Relaxed structures from a DFT study of these cases:
- H2 adsorbed on a full inhibitor layer of pivalic acid (bound by tBuCOOH → C5H9O2* + ½ H2; 3.9 per nm²) on bare TiN(100)
- the reaction C5H9O2* + H2 → tBuCOOH + H* at a full inhibitor layer of pivalic acid (bound by tBuCOOH → C5H9O2* + ½ H2; 3.9 per nm²) on bare TiN(100)

They can include metastable forms and reference structures, such as a clean host or a free molecule. Learned potentials proposed many of the starting structures, and made any amorphous part.

A slab (C35H63N80O14Ti80), relaxed in r2SCAN+rVV10 with the first 80 atoms held:
272
Lattice="13.3585 0 0 0 13.3585 0 0 0 27.5" pbc="T T F"
N 0 0 6
N 6.679 0 6
Ti 4.676 0.668 6
Ti 11.355 0.668 6
N 2.672 1.336 6
N 9.351 1.336 6
Ti 0.668 2.004 6
Ti 7.347 2.004 6
N 5.343 2.672 6
N 12.023 2.672 6
Ti 3.34 3.34 6
Ti 10.019 3.34 6
N 1.336 4.008 6
N 8.015 4.008 6
Ti 6.011 4.676 6
Ti 12.691 4.676 6
N 4.008 5.343 6
N 10.687 5.343 6
Ti 2.004 6.011 6
Ti 8.683 6.011 6
N 0 6.679 6
N 6.679 6.679 6
Ti 4.676 7.347 6
Ti 11.355 7.347 6
N 2.672 8.015 6
N 9.351 8.015 6
Ti 0.668 8.683 6
Ti 7.347 8.683 6
N 5.343 9.351 6
N 12.023 9.351 6
Ti 3.34 10.019 6
Ti 10.019 10.019 6
N 1.336 10.687 6
N 8.015 10.687 6
Ti 6.011 11.355 6
Ti 12.691 11.355 6
N 4.008 12.023 6
N 10.687 12.023 6
Ti 2.004 12.691 6
Ti 8.683 12.691 6
Ti 0 0 8.112
Ti 6.679 0 8.112
N 4.676 0.668 8.112
N 11.355 0.668 8.112
Ti 2.672 1.336 8.112
Ti 9.351 1.336 8.112
N 0.668 2.004 8.112
N 7.347 2.004 8.112
Ti 5.343 2.672 8.112
Ti 12.023 2.672 8.112
N 3.34 3.34 8.112
N 10.019 3.34 8.112
Ti 1.336 4.008 8.112
Ti 8.015 4.008 8.112
N 6.011 4.676 8.112
N 12.691 4.676 8.112
Ti 4.008 5.343 8.112
Ti 10.687 5.343 8.112
N 2.004 6.011 8.112
N 8.683 6.011 8.112
Ti 0 6.679 8.112
Ti 6.679 6.679 8.112
N 4.676 7.347 8.112
N 11.355 7.347 8.112
Ti 2.672 8.015 8.112
Ti 9.351 8.015 8.112
N 0.668 8.683 8.112
N 7.347 8.683 8.112
Ti 5.343 9.351 8.112
Ti 12.023 9.351 8.112
N 3.34 10.019 8.112
N 10.019 10.019 8.112
Ti 1.336 10.687 8.112
Ti 8.015 10.687 8.112
N 6.011 11.355 8.112
N 12.691 11.355 8.112
Ti 4.008 12.023 8.112
Ti 10.687 12.023 8.112
N 2.004 12.691 8.112
N 8.683 12.691 8.112
N 13.355 0.004 10.236
Ti 11.331 0.65 10.218
Ti 4.685 0.687 10.237
N 9.343 1.338 10.249
Ti 0.695 2.025 10.227
N 12.018 2.673 10.235
Ti 3.334 3.321 10.225
Ti 9.993 3.354 10.225
Ti 6.029 4.65 10.239
Ti 12.678 4.694 10.223
N 4.01 5.338 10.233
Ti 1.978 5.998 10.223
Ti 8.679 5.998 10.228
N 6.686 6.674 10.247
Ti 11.376 7.347 10.243
Ti 4.699 7.353 10.203
N 2.67 8.009 10.219
N 9.363 8.02 10.244
Ti 0.647 8.688 10.224
Ti 7.346 8.692 10.205
N 5.341 9.356 10.242
Ti 3.329 10.016 10.218
Ti 10.043 10.045 10.242
N 8.027 10.686 10.239
Ti 12.693 11.335 10.236
Ti 6.025 11.351 10.217
N 4.011 12.026 10.238
Ti 2.001 12.696 10.221
Ti 8.677 12.689 10.217
N 6.677 -0.001 10.276
N 2.676 1.331 10.252
Ti 7.344 1.999 10.253
N 5.344 2.669 10.276
N 1.33 4.011 10.262
N 8.011 4.002 10.272
N 10.682 5.349 10.271
N -0.001 6.682 10.251
N 12.021 9.35 10.279
N 1.336 10.688 10.253
N 10.69 12.024 10.269
Ti 0.015 0.004 12.219
Ti 12.026 2.668 12.21
Ti 4.015 5.328 12.215
Ti 2.677 8.021 12.213
Ti 9.378 8.034 12.229
Ti 3.99 12.019 12.222
N 4.685 0.63 12.322
N 11.381 0.69 12.286
Ti 9.327 1.344 12.344
N 10.028 3.323 12.311
N 3.321 3.37 12.3
N 12.661 4.66 12.315
N 2.032 6.013 12.285
N 8.674 6.05 12.305
Ti 6.696 6.699 12.329
N 4.651 7.331 12.256
N 0.688 8.658 12.292
N 7.377 8.695 12.267
Ti 5.348 9.373 12.329
N 3.342 10.018 12.337
Ti 8.023 10.666 12.341
N 5.985 11.335 12.299
N 12.692 11.387 12.333
N 8.683 12.681 12.251
Ti 2.652 1.357 12.365
N 0.655 2.009 12.366
N 7.338 1.994 12.392
Ti 5.339 2.642 12.406
Ti 1.324 4.029 12.387
Ti 8.011 4.013 12.407
N 6.004 4.675 12.355
Ti 10.663 5.338 12.403
Ti 13.35 6.666 12.359
N 11.356 7.353 12.378
Ti 12.062 9.368 12.427
N 10.036 10.024 12.384
Ti 1.348 10.68 12.369
Ti 10.681 12.043 12.392
N 2.003 12.69 12.356
Ti 6.687 13.306 12.411
H 2.564 7.251 14.221
O 9.47 1.091 14.334
O 7.885 10.849 14.316
O 2.903 1.495 14.368
O 4.92 2.478 14.449
O 8.274 4.316 14.43
O 0.183 6.387 14.364
O 6.417 7.023 14.35
O 5.395 9.009 14.366
O 1.178 10.453 14.385
O 1.148 4.369 14.479
O 10.288 5.292 14.478
O 12.496 9.537 14.517
O 10.625 12.534 14.476
O 6.894 12.847 14.502
H 5.024 5.309 14.617
C 5.456 7.782 14.668
H 3.117 8.89 14.79
C 10.273 0.309 14.917
H 12.759 0.477 14.901
H 12.289 2.181 14.921
C 3.935 1.897 14.985
C 9.164 5.006 15.004
H 3.277 5.326 14.983
C 0.605 5.386 15.007
C 2.998 7.837 15.043
C 0.166 10.046 15.041
C 7.418 11.807 14.999
C 4.262 5.661 15.316
H 8.325 7.507 15.358
C 12.36 1.273 15.529
C 4.313 7.193 15.493
H 10.283 2.941 15.805
H 2.235 7.77 15.813
H 5.068 13.082 15.835
H 3.317 12.878 15.95
H 9.98 7.442 15.997
H 13.082 12.384 16.004
C 10.981 0.91 16.127
H 6.682 5.555 16.068
H 4.472 5.132 16.245
C 8.944 7.15 16.182
H 1.447 12.098 16.191
H 13.08 1.465 16.321
H 12.173 3.938 16.268
H 11.921 6.584 16.296
C 8.823 5.625 16.372
H 8.827 9.867 16.355
H 9.682 11.394 16.359
C 4.186 13.346 16.415
C 3.995 1.513 16.459
C 0.371 5.413 16.525
H 0.003 7.524 16.544
H 6.511 9.702 16.498
C 7.53 11.601 16.513
H 1.847 1.336 16.627
H 6.085 2.075 16.628
C 10.29 2.184 16.587
C 0.217 10.354 16.552
C 0.465 11.866 16.598
H 0.38 3.28 16.742
H 11.415 10.37 16.657
H 5.402 11.06 16.669
H 8.185 0.285 16.814
C 7.416 5.224 16.792
C 12.857 6.614 16.848
H 2.34 9.942 16.776
C 8.842 10.863 16.793
H 9.255 1.995 16.873
H 7.341 4.139 16.878
C 13.049 4.104 16.889
C 4.62 7.611 16.946
H 2.396 4.766 17.012
C 6.383 10.682 16.953
H 8.606 7.647 17.095
H 4.519 8.691 17.058
H 11.376 12.336 17.08
H 6.513 0.016 17.249
C 2.673 1.8 17.165
C 5.148 2.212 17.166
H 2.485 2.868 17.24
H 4.961 3.286 17.234
H 10.806 5.193 17.185
H 5.634 7.327 17.23
C 12.258 9.994 17.229
C 1.665 5.502 17.334
H 2.116 6.488 17.265
H 12.127 8.918 17.316
C 1.404 9.726 17.29
C 7.498 12.926 17.262
C 11.094 13.347 17.339
H 1.309 8.652 17.431
H 4.289 12.956 17.43
H 10.819 2.575 17.455
C 9.771 5.207 17.499
H 3.93 7.125 17.635
H 0.408 12.226 17.627
H 7.193 5.661 17.77
H 12.737 4.124 17.937
H 9.505 4.226 17.888
H 12.651 6.657 17.921
H 8.994 10.775 17.872
H 10.143 13.308 17.869
H 11.844 0.39 18.024
H 6.412 10.571 18.041
H 2.706 1.39 18.178
H 5.257 1.825 18.183
H 12.228 10.422 18.235
H 9.676 5.927 18.316
H 1.455 10.178 18.285
H 7.785 12.767 18.304
H 1.431 5.318 18.386

A slab (C30H55N80O12Ti80), relaxed in r2SCAN+rVV10 with the first 80 atoms held:
257
Lattice="13.3585 0 0 0 13.3585 0 0 0 27.5" pbc="T T F"
N 0 0 6
N 6.679 0 6
Ti 4.676 0.668 6
Ti 11.355 0.668 6
N 2.672 1.336 6
N 9.351 1.336 6
Ti 0.668 2.004 6
Ti 7.347 2.004 6
N 5.343 2.672 6
N 12.023 2.672 6
Ti 3.34 3.34 6
Ti 10.019 3.34 6
N 1.336 4.008 6
N 8.015 4.008 6
Ti 6.011 4.676 6
Ti 12.691 4.676 6
N 4.008 5.343 6
N 10.687 5.343 6
Ti 2.004 6.011 6
Ti 8.683 6.011 6
N 0 6.679 6
N 6.679 6.679 6
Ti 4.676 7.347 6
Ti 11.355 7.347 6
N 2.672 8.015 6
N 9.351 8.015 6
Ti 0.668 8.683 6
Ti 7.347 8.683 6
N 5.343 9.351 6
N 12.023 9.351 6
Ti 3.34 10.019 6
Ti 10.019 10.019 6
N 1.336 10.687 6
N 8.015 10.687 6
Ti 6.011 11.355 6
Ti 12.691 11.355 6
N 4.008 12.023 6
N 10.687 12.023 6
Ti 2.004 12.691 6
Ti 8.683 12.691 6
Ti 0 0 8.112
Ti 6.679 0 8.112
N 4.676 0.668 8.112
N 11.355 0.668 8.112
Ti 2.672 1.336 8.112
Ti 9.351 1.336 8.112
N 0.668 2.004 8.112
N 7.347 2.004 8.112
Ti 5.343 2.672 8.112
Ti 12.023 2.672 8.112
N 3.34 3.34 8.112
N 10.019 3.34 8.112
Ti 1.336 4.008 8.112
Ti 8.015 4.008 8.112
N 6.011 4.676 8.112
N 12.691 4.676 8.112
Ti 4.008 5.343 8.112
Ti 10.687 5.343 8.112
N 2.004 6.011 8.112
N 8.683 6.011 8.112
Ti 0 6.679 8.112
Ti 6.679 6.679 8.112
N 4.676 7.347 8.112
N 11.355 7.347 8.112
Ti 2.672 8.015 8.112
Ti 9.351 8.015 8.112
N 0.668 8.683 8.112
N 7.347 8.683 8.112
Ti 5.343 9.351 8.112
Ti 12.023 9.351 8.112
N 3.34 10.019 8.112
N 10.019 10.019 8.112
Ti 1.336 10.687 8.112
Ti 8.015 10.687 8.112
N 6.011 11.355 8.112
N 12.691 11.355 8.112
Ti 4.008 12.023 8.112
Ti 10.687 12.023 8.112
N 2.004 12.691 8.112
N 8.683 12.691 8.112
N -0.001 0 10.238
Ti 11.338 0.642 10.212
Ti 4.698 0.69 10.225
N 2.676 1.327 10.241
N 9.347 1.34 10.243
Ti 0.682 2.028 10.219
Ti 7.337 2.011 10.231
N 5.347 2.671 10.231
N 12.019 2.672 10.233
Ti 3.358 3.33 10.221
Ti 10.002 3.354 10.218
N 1.336 4.006 10.245
Ti 6.027 4.645 10.228
Ti 12.68 4.697 10.221
N 4.012 5.341 10.232
Ti 1.977 5.993 10.221
Ti 8.678 6.006 10.227
Ti 4.701 7.346 10.204
Ti 11.374 7.346 10.247
N 2.669 8.006 10.226
Ti 0.646 8.688 10.231
Ti 7.345 8.706 10.222
N 5.34 9.353 10.248
Ti 3.333 10.017 10.226
Ti 6.021 11.346 10.227
Ti 12.684 11.334 10.237
N 4.012 12.026 10.243
Ti 1.999 12.669 10.226
Ti 8.675 12.689 10.227
N 6.68 0.002 10.261
N 8.017 4.007 10.265
N 10.682 5.351 10.268
N -0.001 6.681 10.264
N 6.688 6.677 10.251
N 9.358 8.025 10.251
N 12.014 9.349 10.273
Ti 10.028 10.05 10.258
N 1.332 10.68 10.261
N 8.021 10.693 10.277
N 10.684 12.025 10.277
Ti 0.015 0.001 12.22
Ti 2.672 1.341 12.235
Ti 12.035 2.67 12.208
Ti 4.015 5.32 12.225
N 4.651 7.317 12.249
Ti 2.67 8.014 12.214
Ti 9.363 8.045 12.239
Ti 3.993 12.011 12.238
N 4.663 0.658 12.341
N 11.396 0.686 12.288
Ti 9.362 1.352 12.336
N 3.336 3.336 12.339
N 10.038 3.326 12.295
Ti 1.346 4.003 12.35
N 6.015 4.676 12.331
N 12.664 4.656 12.307
N 2.033 6.01 12.285
N 8.674 6.051 12.304
Ti 6.7 6.686 12.336
N 0.686 8.647 12.301
N 7.369 8.705 12.299
Ti 5.345 9.343 12.336
N 3.334 10.009 12.35
N 5.975 11.342 12.293
N 12.684 11.388 12.328
N 8.683 12.7 12.272
Ti 6.68 0.015 12.379
N 0.669 1.996 12.368
N 7.35 2.005 12.356
Ti 8.014 4.003 12.395
Ti 10.663 5.34 12.401
Ti 0.002 6.645 12.386
N 11.353 7.348 12.38
Ti 12.046 9.354 12.405
N 10.016 10.033 12.41
Ti 1.342 10.676 12.383
Ti 7.995 10.707 12.416
Ti 10.674 12.053 12.417
N 2.005 12.694 12.381
Ti 5.34 2.659 12.452
H 5.265 2.659 14.199
O 9.571 1.177 14.298
H 2.564 7.282 14.329
O 1.229 4.272 14.361
O 8.289 4.267 14.402
O 0.193 6.261 14.439
O 6.427 6.958 14.363
O 5.297 8.876 14.363
O 12.414 9.502 14.433
O 1.082 10.467 14.41
O 6.71 13.052 14.382
O 10.292 5.263 14.463
O 7.578 10.996 14.484
O 10.462 12.493 14.51
H 5.143 5.172 14.669
C 5.433 7.667 14.698
H 3.359 5.228 14.762
H 4.417 10.772 14.886
C 6.854 11.923 14.946
C 9.957 0.19 14.991
C 9.183 4.933 14.994
C 0.651 5.217 14.98
C 0.043 10.04 15.005
H 4.277 12.551 15.11
H 3.059 8.764 15.223
C 4.293 5.507 15.263
C 2.997 7.679 15.258
C 4.343 7.021 15.556
C 4.533 11.598 15.586
H 8.29 7.409 15.653
H 11.978 3.909 15.875
H 12.393 12.212 15.924
H 2.267 7.398 16.017
H 0.036 2.872 16.118
H 6.731 5.393 16.129
H 10.008 7.273 16.077
H 7.703 1.001 16.182
H 4.327 4.904 16.17
C 5.962 11.688 16.175
H 0.783 12.32 16.21
H 8.824 2.325 16.294
H 6.426 9.566 16.268
C 8.873 5.441 16.41
C 8.997 6.975 16.362
H 3.827 11.442 16.405
C 9.785 0.402 16.495
H 11.1 2.097 16.46
C 12.862 3.746 16.494
C 0.427 4.97 16.468
C 13.309 10.333 16.501
H 5.719 0.445 16.646
H 12.273 6.514 16.566
H 11.168 9.975 16.554
C 13.212 11.865 16.556
C 8.593 1.343 16.7
H 2.238 3.784 16.684
H 8.857 11.813 16.748
C 7.47 5.017 16.827
H 2.101 10.281 16.769
H 11.947 0.603 16.867
H 7.376 3.931 16.856
C 6.359 10.424 16.928
C 11.021 1.156 16.996
C 4.695 7.32 17.026
C 13.147 6.182 17.124
H 12.136 8.606 17.08
C 12.064 9.692 17.105
C 1.718 4.595 17.196
H 10.879 5.211 17.204
H 0.492 7.013 17.151
H 4.558 8.379 17.236
H 10.542 11.869 17.227
C 9.616 12.435 17.224
C 5.937 12.864 17.153
H 2.392 5.446 17.279
H 5.722 7.048 17.263
C 1.205 9.908 17.262
C 9.868 4.905 17.438
H 8.782 7.387 17.352
H 1.282 8.826 17.351
H 7.327 10.554 17.414
H 12.538 3.548 17.517
H 9.833 3.817 17.509
H 13.025 12.18 17.585
H 4.031 6.751 17.68
H 5.623 10.224 17.711
H 6.873 12.959 17.699
H 8.379 1.443 17.768
H 7.26 5.407 17.826
H 5.145 12.676 17.883
H 10.9 1.38 18.06
H 11.956 10.005 18.146
H 1.469 4.266 18.207
H 12.857 5.954 18.153
H 1.165 10.323 18.272
H 9.321 12.615 18.261
H 9.607 5.314 18.418
